DFT results

Task: estimate the r2SCAN+rVV10 result for C30H30Dy2N2O16 (P-1, #2).
Answer: 44 component of the elastic stiffness tensor in Voigt notation 10.9 GPa, 55 component of the elastic stiffness tensor in Voigt notation 17.1 GPa, 66 component of the elastic stiffness tensor in Voigt notation 22.0 GPa, 14 component of the elastic stiffness tensor in Voigt notation -1.3 GPa, 15 component of the elastic stiffness tensor in Voigt notation -1.9 GPa and 16 component of the elastic stiffness tensor in Voigt notation -12.3 GPa

Task: estimate the r2SCAN result for W2Ir9Pd (P4/mmm).
Answer: 11 component of the elastic stiffness tensor in Voigt notation 572 GPa, 12 component of the elastic stiffness tensor in Voigt notation 246 GPa, 13 component of the elastic stiffness tensor in Voigt notation 237 GPa, 33 component of the elastic stiffness tensor in Voigt notation 563 GPa, 44 component of the elastic stiffness tensor in Voigt notation 227 GPa and 66 component of the elastic stiffness tensor in Voigt notation 273 GPa

Task: estimate the r2SCAN result for NdAsO4 (I41/a).
Answer: 16 component of the elastic stiffness tensor in Voigt notation -28.7 GPa

Q: What does r2SCAN give for CoNiZnGe (F-43m, #216)?
A: The 11 component of the elastic stiffness tensor in Voigt notation is 226 GPa, the 12 component of the elastic stiffness tensor in Voigt notation is 141 GPa and the 44 component of the elastic stiffness tensor in Voigt notation is 95.8 GPa.

Task: estimate the r2SCAN result for SrGa2SnO6 (R-3).
Answer: 15 component of the elastic stiffness tensor in Voigt notation -12.5 GPa

Task: estimate the r2SCAN+U result for SrCo(PO4)2 (P-1).
Answer: 24 component of the elastic stiffness tensor in Voigt notation -22.4 GPa, 25 component of the elastic stiffness tensor in Voigt notation 1.3 GPa, 26 component of the elastic stiffness tensor in Voigt notation 7.3 GPa, 34 component of the elastic stiffness tensor in Voigt notation -10.1 GPa, 35 component of the elastic stiffness tensor in Voigt notation 6.4 GPa and 36 component of the elastic stiffness tensor in Voigt notation -6.0 GPa

Task: estimate the r2SCAN+U result for zinc manganite (Cm, #8).
Answer: 46 component of the elastic stiffness tensor in Voigt notation 21.6 GPa

Task: estimate the r2SCAN result for Ag2VO2(AsO4) (P-1, #2).
Answer: 11 component of the elastic stiffness tensor in Voigt notation 183 GPa, 12 component of the elastic stiffness tensor in Voigt notation 63.3 GPa, 13 component of the elastic stiffness tensor in Voigt notation 42.4 GPa, 22 component of the elastic stiffness tensor in Voigt notation 108 GPa, 23 component of the elastic stiffness tensor in Voigt notation 39.5 GPa and 33 component of the elastic stiffness tensor in Voigt notation 77.8 GPa

Task: estimate the r2SCAN+rVV10 result for BaSbSe2F (P-1, #2).
Answer: 11 component of the elastic stiffness tensor in Voigt notation 70.7 GPa, 12 component of the elastic stiffness tensor in Voigt notation 10.1 GPa, 13 component of the elastic stiffness tensor in Voigt notation 18.0 GPa, 22 component of the elastic stiffness tensor in Voigt notation 54.5 GPa, 23 component of the elastic stiffness tensor in Voigt notation 18.7 GPa and 33 component of the elastic stiffness tensor in Voigt notation 37.4 GPa

Q: What does r2SCAN+rVV10 give for C14H11N3S2 (P-1, #2)?
A: The 11 component of the elastic stiffness tensor in Voigt notation is 20.5 GPa, the 12 component of the elastic stiffness tensor in Voigt notation is 9.6 GPa, the 13 component of the elastic stiffness tensor in Voigt notation is 3.0 GPa, the 22 component of the elastic stiffness tensor in Voigt notation is 34.2 GPa, the 23 component of the elastic stiffness tensor in Voigt notation is 8.4 GPa and the 33 component of the elastic stiffness tensor in Voigt notation is 48.9 GPa.

Task: estimate the r2SCAN result for La2Ru2GaSn (Cm).
Answer: 11 component of the elastic stiffness tensor in Voigt notation 101 GPa, 12 component of the elastic stiffness tensor in Voigt notation 57.4 GPa, 13 component of the elastic stiffness tensor in Voigt notation 49.0 GPa, 22 component of the elastic stiffness tensor in Voigt notation 131 GPa, 23 component of the elastic stiffness tensor in Voigt notation 45.6 GPa and 33 component of the elastic stiffness tensor in Voigt notation 131 GPa

Task: estimate the r2SCAN+rVV10 result for MgZrSe3 (P21/m, #11).
Answer: 46 component of the elastic stiffness tensor in Voigt notation 2.7 GPa

Task: estimate the r2SCAN result for La5Ni2Pd5 (C2/m, #12).
Answer: 11 component of the elastic stiffness tensor in Voigt notation 105 GPa, 12 component of the elastic stiffness tensor in Voigt notation 73.5 GPa, 13 component of the elastic stiffness tensor in Voigt notation 71.5 GPa, 22 component of the elastic stiffness tensor in Voigt notation 100 GPa, 23 component of the elastic stiffness tensor in Voigt notation 61.1 GPa and 33 component of the elastic stiffness tensor in Voigt notation 90.4 GPa

Q: What does r2SCAN+rVV10 give for RbSrVS4 (P21/m, #11)?
A: The 44 component of the elastic stiffness tensor in Voigt notation is 10.4 GPa, the 55 component of the elastic stiffness tensor in Voigt notation is 12.9 GPa, the 66 component of the elastic stiffness tensor in Voigt notation is 4.2 GPa, the 15 component of the elastic stiffness tensor in Voigt notation is -12.2 GPa, the 25 component of the elastic stiffness tensor in Voigt notation is -0.3 GPa and the 35 component of the elastic stiffness tensor in Voigt notation is 1.5 GPa.

Q: What does r2SCAN give for NaInSi2O6 clinopyroxene?
A: The 46 component of the elastic stiffness tensor in Voigt notation is 0.6 GPa.

Task: estimate the r2SCAN result for EuZn2 (Imma, #74).
Answer: 44 component of the elastic stiffness tensor in Voigt notation 18.2 GPa, 55 component of the elastic stiffness tensor in Voigt notation 21.4 GPa and 66 component of the elastic stiffness tensor in Voigt notation 10.2 GPa

Task: estimate the r2SCAN+rVV10 result for CaLa5Te6 (C2/m, #12).
Answer: 44 component of the elastic stiffness tensor in Voigt notation 47.5 GPa, 55 component of the elastic stiffness tensor in Voigt notation 47.7 GPa, 66 component of the elastic stiffness tensor in Voigt notation 30.1 GPa, 15 component of the elastic stiffness tensor in Voigt notation -25.2 GPa, 25 component of the elastic stiffness tensor in Voigt notation 25.6 GPa and 35 component of the elastic stiffness tensor in Voigt notation -0.3 GPa

Q: What does r2SCAN+U give for Ba2CoRuO6 (C2/m)?
A: The 46 component of the elastic stiffness tensor in Voigt notation is 2.9 GPa.

Q: What does r2SCAN give for NaMg2IO6 (Pnnm, #58)?
A: The 11 component of the elastic stiffness tensor in Voigt notation is 235 GPa, the 12 component of the elastic stiffness tensor in Voigt notation is 62.7 GPa, the 13 component of the elastic stiffness tensor in Voigt notation is 67.2 GPa, the 22 component of the elastic stiffness tensor in Voigt notation is 224 GPa, the 23 component of the elastic stiffness tensor in Voigt notation is 75.9 GPa and the 33 component of the elastic stiffness tensor in Voigt notation is 185 GPa.

Q: What does r2SCAN give for BaAl2GeSi (P3m1)?
A: The 11 component of the elastic stiffness tensor in Voigt notation is 122 GPa, the 12 component of the elastic stiffness tensor in Voigt notation is 29.2 GPa, the 13 component of the elastic stiffness tensor in Voigt notation is 27.2 GPa, the 33 component of the elastic stiffness tensor in Voigt notation is 118 GPa, the 44 component of the elastic stiffness tensor in Voigt notation is 32.9 GPa and the 14 component of the elastic stiffness tensor in Voigt notation is 11.8 GPa.

Task: estimate the r2SCAN result for Sc2Te2S2O13 (P-1, #2).
Answer: 45 component of the elastic stiffness tensor in Voigt notation -2.6 GPa, 46 component of the elastic stiffness tensor in Voigt notation 0.3 GPa and 56 component of the elastic stiffness tensor in Voigt notation 2.4 GPa

Q: What does r2SCAN give for Y4CTe2S (P2/m)?
A: The 44 component of the elastic stiffness tensor in Voigt notation is 64.1 GPa, the 55 component of the elastic stiffness tensor in Voigt notation is 57.5 GPa, the 66 component of the elastic stiffness tensor in Voigt notation is 58.2 GPa, the 15 component of the elastic stiffness tensor in Voigt notation is -12.4 GPa, the 25 component of the elastic stiffness tensor in Voigt notation is 16.9 GPa and the 35 component of the elastic stiffness tensor in Voigt notation is -1.1 GPa.

Q: What does r2SCAN give for La2WN4 (Fddd, #70)?
A: The 11 component of the elastic stiffness tensor in Voigt notation is 185 GPa, the 12 component of the elastic stiffness tensor in Voigt notation is 61.3 GPa, the 13 component of the elastic stiffness tensor in Voigt notation is 87.4 GPa, the 22 component of the elastic stiffness tensor in Voigt notation is 195 GPa, the 23 component of the elastic stiffness tensor in Voigt notation is 68.2 GPa and the 33 component of the elastic stiffness tensor in Voigt notation is 277 GPa.

Q: What does r2SCAN give for FeIr4 (I4/m, #87)?
A: The 11 component of the elastic stiffness tensor in Voigt notation is 517 GPa, the 12 component of the elastic stiffness tensor in Voigt notation is 206 GPa, the 13 component of the elastic stiffness tensor in Voigt notation is 240 GPa, the 33 component of the elastic stiffness tensor in Voigt notation is 474 GPa, the 44 component of the elastic stiffness tensor in Voigt notation is 223 GPa and the 66 component of the elastic stiffness tensor in Voigt notation is 205 GPa.